DFT results

CrFeO3 in R3c, +2% biaxial strain in the (0001) plane by PBEsol -> largest single-site spin moment (m_max) 3.623 μ_B
V4Fe3AgO12 in R-3, No. 148 by r²SCAN -> largest single-site spin moment (m_max) 3.580 μ_B